First-principles data

HSE06@PBE gives a Si2GeN4(010) slab (P2_1/m) (4.4 Å thin film) an ionization potential of 6.72 eV.
PBE+D3(BJ) predicts that a sheet of In2TeSe (Cm) (1 layer) (remark: doubtful) has an ionization potential of 5.61 eV.
PBE gives a Ge4Si(100) slab (C2/m) (11.6-Å-thick slab passivated with hydrogen) an ionization potential of 4.62 eV.
LDA predicts that an ultrathin sheet of TaInS2Se2 (Pm) (2 ML) (remark: doubtful) has an ionization potential of 5.80 eV.
revPBE gives the (100) surface of TiO2(B) (C2/m) (5.8 Å film) an ionization potential of 7.81 eV. In the lab, TiO2 (anatase, I41/amd) shows an ionisation energy of 7.3 eV (valence band maximum relative to vacuum).
HSE06@PBE gives a MgCaC4(010) slab (Cm) (7.4 Å thin film) an ionization potential of 6.82 eV.
PBE gives a (010) slab of shcherbinaite (vanadia) (5.8 Å thin film) an ionization potential of 6.62 eV.
r2SCAN gives a potassium nitrate-III(11-20) slab (5.5 Å thin film) an ionization potential of 6.42 eV.